[r2SCAN+rVV10] ScPSe2S2 in P-1, #2: ΔE_hull = 3 meV per atom, cohesive energy = 4.20 eV per atom, density = 3.56 g cm⁻³